Computed values

r2SCAN meta-GGA predicts that an O atom (bonded to 1 In and 2 Zn; 3.60 Å from the defect) at interstitial H (charge +1; as a hydroxyl; nearest metals Zn at 2.4 Å, In at 2.7 Å, In at 2.9 Å, Zn at 2.9 Å and In at 2.9 Å) in InGaZnO4 in the amorphous state (remark: not checked against measurements; a learned potential made the glass; includes a lasting rearrangement of the glass; without the cell's charged background, about 0.2 eV higher per unit of positive charge; with the core hole its sign may differ) has an O 1s binding energy shift without final-state effects, relative to the O average in the defect-free film of -0.70 eV and a ΔE_B(O 1s, initial state) with respect to the same site in the defect-free cell of -0.01 eV.